1. clean Al(110) surface after addition of 6.7 F/nm², recoil ejection of AlF from the surface, kick along the outward normal to the group AlF as a whole with ligands that it shared with its neighbours, which has 7 Al-Al and 1 F-Al bonds to the surface and whose Al lies 3.85 Å below the highest atom, 0.90 nm² cell at 0 K, one trajectory after a recoil of 4.446 eV: r²SCAN molecular dynamics magnetic moment within the AlF's atomic spheres (at 226.79 fs) 0.00 μB, magnetic moment within the AlF's atomic spheres (at 295.44 fs) 0.00 μB, magnetic moment within the AlF's atomic spheres (at 383.71 fs) 0.00 μB, magnetic moment within the AlF's atomic spheres (at 485.05 fs) 0.00 μB, magnetic moment within the AlF's atomic spheres (at 576.58 fs) 0.00 μB
2. reaction 2 Ni(CH2CHCH2)Cp(g) + 2 SiHCl3(g) → Ni2Si(s) + 2 CpH(g) + SiCl2(g) + 3 C2H2(g) + 4 HCl(g): rev-vdW-DF2 (remark: this method missed its lab check, putting depositions too far uphill) electronic reaction energy 8.71 eV, reaction free energy with each gas at 1 bar (200 °C) 3.85 eV, reaction free energy with each gas at 1 bar (300 °C) 2.95 eV, reaction free energy with each gas at 1 bar (400 °C) 2.06 eV
3. In-Ga-O in the amorphous phase (In:Ga at. ratio 2:1), O atom (of those within 4 Å) whose 1s level changes most at an O vacancy (charge +2): r²SCAN (remark: such values missed their lab check; a learned potential made the glass; some sites aren't minima in HSE06; some sites include a lasting rearrangement of the glass) size of the quadrupole coupling C_Q of ¹⁷O (mean over 35 sites) 4.20 MHz, size of the quadrupole coupling C_Q of ¹⁷O (lowest of 35 sites) 1.67 MHz, size of the quadrupole coupling C_Q of ¹⁷O (highest of 35 sites) 6.20 MHz, scatter (1σ) of the size of the quadrupole coupling C_Q of ¹⁷O (over 35 sites) 1.36 MHz, size of the quadrupole coupling C_Q of ¹⁷O (mean over the 11 sites where it's bonded to 2 In and 1 Ga) 4.83 MHz, size of the quadrupole coupling C_Q of ¹⁷O (mean over the 7 sites where it's bonded to 2 In and 2 Ga) 2.81 MHz
4. MoCl₅ adsorbed on chlorinated m-HfO₂(1̄11) (2.3 nm⁻² terminal Cl, 6.9 nm⁻² bridging Cl), coverage 0.76 per nm², intact: r²SCAN+rVV10 deformation energy of the surface 0.07 eV, deformation energy of the adsorbate 0.35 eV, interaction energy of the deformed adsorbate and surface -1.00 eV, nonlocal dispersion term of the adsorption energy -0.45 eV, zero-point energy change on adsorption 0.02 eV, highest harmonic wavenumber of the adsorbate 420 cm-1
5. Ti_S point defect in suspended monolayer 1T-HfS₂: dielectric-dependent range-separated hybrid r²SCAN (remark: a further charge may be stable) highest stable charge 2 e, lowest stable charge -1 e
6. zircon-type HfSiO₄, B_Si center, net spin 1 μB at charge 0 and 0 μB at charge -1: HSE06 (remark: the carrier moves to other atoms on the way, and a lower barrier may exist; such barriers missed their lab check, and real ones can be far lower) classical capture barrier from the configuration-coordinate curves (hole capture at charge -1) 0.02 eV, Marcus capture barrier (hole capture at charge -1) 0.00 eV
7. a free-standing (011) film of 8 cation layers cut from polar orthorhombic (Pca21) ZrO2, polar axis c, with 3 HCl taken up on each face per 38 Å² cell: one-shot HSE06 on r²SCAN+rVV10 orbitals and geometries (remark: not checked against measurements; it may have no barrier to the lower form; sensitive to the arrangement of H; only metastable; the k-mesh can miss a band edge) electron affinity (polarization's negative face) 4.10 eV
8. PdSi (Pnma, orthorhombic), MnP-type structure, axes b < a < c, in shear on (001) along [010], other stresses relaxed: r²SCAN (remark: the structure may change to another form before the highest stress; past the first instability in r2SCAN) true shear stress (at 17.5% shear strain) 7.59 GPa, true shear stress (at 21% shear strain) 8.08 GPa, true shear stress (at 24.5% shear strain) 8.76 GPa, true shear stress (at 26.6% shear strain) 8.89 GPa, true shear stress (at 28% shear strain) 8.87 GPa, true shear stress (at 29.8% shear strain) 8.54 GPa